Computed values

[AM05] BeCd3S4 (I-42m), [110] axis strained uniaxially by +2%: conduction-band effective mass = 0.18 m0
[MACE-MPA-0 (machine-learned potential)] Ta3CrW2C3 (P3m1) (remark: without LO-TO splitting): top zone-centre optical mode = 601 cm-1